| crystal | symmetry | case | theory | electronic DOS in a window of about ±0.4 eV centered on the Fermi energy [states/eV per atom] | near-E$_F$ spin polarization [%] | M$_{tot}$ per cell [μB] | largest on-site spin moment [μB] |
|---|---|---|---|---|---|---|---|
| Fe2Co2Pd3Ni | P2/m | Zn substituting for Pd (next to 4 Co, 4 Fe and 4 Pd), 1 in 12 | DFT-PBEsol | 0.926 | -66.10 | 43.25 | 2.899 |